Simulation summary

α-alumina, Si_Al-La_Al pair, in its lowest form at each charge by HSE06 hybrid DFT (remark: not checked against measurements) -> hydrostatic strain-induced shift in formation energy for charge state q = +1 at ΔV/V = -1.5%, with EF at the valence band maximum 359 meV, hydrostatic strain-induced shift in formation energy for charge state q = +1 at ΔV/V = +1.5%, with EF at the valence band maximum -350 meV, formation energy at -2% (001) biaxial strain relative to the unstrained crystal, charge state +1, Fermi level at the valence band maximum 1120 meV, formation energy at +2% (001) biaxial strain relative to the unstrained crystal, charge state +1, Fermi level at the valence band maximum -818 meV, change in defect formation energy at -1% strain under uniaxial stress along [100] for charge state +1, most favorable orientation, Fermi level at the VBM 190 meV, change in defect formation energy at +1% strain under uniaxial stress along [100] for charge state +1, most favorable orientation, Fermi level at the VBM -149 meV